Relaxed structures from a DFT study of CH3C(CH3)NH adsorbed on Al-terminated NiAl(100)

They can include metastable forms and reference structures, such as a clean host or a free molecule. Learned potentials proposed many of the starting structures, and made any amorphous part.

A slab (Al48C3H7NNi36), relaxed in rev-vdW-DF2 with the first 48 atoms held:
95
Lattice="10.3862 0 0 -3.9947 9.5872 0 0 0 25" pbc="T T F"
Al 1.997 0.4 6
Al 5.992 1.198 6
Al -0.399 1.997 6
Al 3.595 2.796 6
Al 7.59 3.595 6
Al 1.198 4.394 6
Al 5.193 5.193 6
Al -1.198 5.992 6
Al 2.796 6.791 6
Al 6.791 7.59 6
Al 0.399 8.389 6
Al 4.394 9.188 6
Ni 0 0 7.44
Ni 3.995 0.799 7.44
Ni 7.989 1.598 7.44
Ni 1.598 2.397 7.44
Ni 5.593 3.196 7.44
Ni -0.799 3.995 7.44
Ni 3.196 4.794 7.44
Ni 7.19 5.593 7.44
Ni 0.799 6.392 7.44
Ni 4.794 7.19 7.44
Ni -1.598 7.989 7.44
Ni 2.397 8.788 7.44
Al 1.997 0.4 8.881
Al 5.992 1.198 8.881
Al -0.399 1.997 8.881
Al 3.595 2.796 8.881
Al 7.59 3.595 8.881
Al 1.198 4.394 8.881
Al 5.193 5.193 8.881
Al -1.198 5.992 8.881
Al 2.796 6.791 8.881
Al 6.791 7.59 8.881
Al 0.399 8.389 8.881
Al 4.394 9.188 8.881
Ni 0 0 10.321
Ni 3.995 0.799 10.321
Ni 7.989 1.598 10.321
Ni 1.598 2.397 10.321
Ni 5.593 3.196 10.321
Ni -0.799 3.995 10.321
Ni 3.196 4.794 10.321
Ni 7.19 5.593 10.321
Ni 0.799 6.392 10.321
Ni 4.794 7.19 10.321
Ni -1.598 7.989 10.321
Ni 2.397 8.788 10.321
Al -0.412 2.026 11.723
Al 6.791 7.581 11.747
Al 2.016 0.402 11.764
Al 5.952 1.178 11.815
Al 3.592 2.759 11.787
Al 7.581 3.588 11.777
Al 1.215 4.364 11.76
Al 5.2 5.21 11.769
Al -1.187 6.005 11.753
Al 2.823 6.809 11.777
Al 0.434 8.408 11.804
Al 4.342 9.188 11.78
Ni 10.347 0.023 13.062
Ni 5.574 3.225 13.214
Ni -0.801 4.063 13.202
Ni 3.211 4.761 13.2
Ni 0.86 6.361 13.161
Ni -1.595 7.994 13.197
Ni 7.92 1.565 13.311
Ni 1.618 2.326 13.336
Ni 7.237 5.605 13.269
Ni 4.832 7.258 13.3
Ni 3.882 0.729 13.44
Ni 2.433 8.795 13.44
Al -0.446 2.063 14.435
Al 7.578 3.614 14.615
Al 1.212 4.392 14.598
Al 5.193 5.21 14.598
Al -1.128 6.004 14.636
Al 2.826 6.732 14.609
Al 6.838 7.567 14.582
Al 1.789 0.288 14.695
Al 5.932 1.239 14.662
Al 3.599 2.812 14.653
Al 0.382 8.284 14.663
Al 4.519 9.229 14.762
N -3.3 8.82 16.07
C 5.69 9.212 16.546
H -0.224 1.787 16.69
H -2.746 8.479 16.875
H 5.18 7.137 17.056
C 9.746 0.951 17.297
C 5.205 8.137 17.52
H 8.75 1.273 17.638
H 4.187 8.361 17.877
H 0.028 0.879 18.179
H 5.866 8.08 18.408

A slab (Al48C3H7NNi36), relaxed in rev-vdW-DF2 with the first 48 atoms held:
95
Lattice="10.3862 0 0 -3.9947 9.5872 0 0 0 25" pbc="T T F"
Al 1.997 0.4 6
Al 5.992 1.198 6
Al -0.399 1.997 6
Al 3.595 2.796 6
Al 7.59 3.595 6
Al 1.198 4.394 6
Al 5.193 5.193 6
Al -1.198 5.992 6
Al 2.796 6.791 6
Al 6.791 7.59 6
Al 0.399 8.389 6
Al 4.394 9.188 6
Ni 0 0 7.44
Ni 3.995 0.799 7.44
Ni 7.989 1.598 7.44
Ni 1.598 2.397 7.44
Ni 5.593 3.196 7.44
Ni -0.799 3.995 7.44
Ni 3.196 4.794 7.44
Ni 7.19 5.593 7.44
Ni 0.799 6.392 7.44
Ni 4.794 7.19 7.44
Ni -1.598 7.989 7.44
Ni 2.397 8.788 7.44
Al 1.997 0.4 8.881
Al 5.992 1.198 8.881
Al -0.399 1.997 8.881
Al 3.595 2.796 8.881
Al 7.59 3.595 8.881
Al 1.198 4.394 8.881
Al 5.193 5.193 8.881
Al -1.198 5.992 8.881
Al 2.796 6.791 8.881
Al 6.791 7.59 8.881
Al 0.399 8.389 8.881
Al 4.394 9.188 8.881
Ni 0 0 10.321
Ni 3.995 0.799 10.321
Ni 7.989 1.598 10.321
Ni 1.598 2.397 10.321
Ni 5.593 3.196 10.321
Ni -0.799 3.995 10.321
Ni 3.196 4.794 10.321
Ni 7.19 5.593 10.321
Ni 0.799 6.392 10.321
Ni 4.794 7.19 10.321
Ni -1.598 7.989 10.321
Ni 2.397 8.788 10.321
Al -0.375 1.968 11.723
Al -1.215 6 11.749
Al 2.009 0.424 11.791
Al 5.989 1.229 11.769
Al 3.616 2.829 11.824
Al 7.558 3.592 11.761
Al 1.224 4.391 11.772
Al 5.171 5.177 11.816
Al 2.794 6.774 11.768
Al 6.788 7.551 11.779
Al 0.392 8.405 11.756
Al 4.398 9.191 11.754
Ni -0.818 3.959 13.064
Ni 2.404 8.818 13.145
Ni 4.031 0.814 13.248
Ni 0.772 6.397 13.179
Ni 4.726 7.197 13.241
Ni 6.4 9.506 13.204
Ni 7.99 1.62 13.259
Ni 7.217 5.521 13.326
Ni -1.584 7.998 13.268
Ni 1.66 2.487 13.39
Ni 5.705 3.2 13.396
Ni 3.083 4.833 13.439
Al -0.367 1.922 14.434
Al 2.011 0.389 14.613
Al 5.169 5.232 14.625
Al -1.179 6.032 14.581
Al 6.764 7.565 14.616
Al 0.44 8.404 14.611
Al 4.379 9.191 14.606
Al 6.03 1.154 14.65
Al 3.667 2.802 14.671
Al 0.967 4.44 14.696
Al 2.712 6.875 14.65
Al 7.752 3.589 14.762
N -0.455 4.981 16.073
C -1.578 4.064 16.548
H -0.275 2.274 16.692
H -0.079 5.511 16.877
H 7.508 5.76 17.059
C -0.993 2.871 17.298
C 7.931 4.853 17.521
H 8.608 2.178 17.635
H 7.089 4.239 17.878
H -0.412 3.204 18.183
H -1.872 5.171 18.41
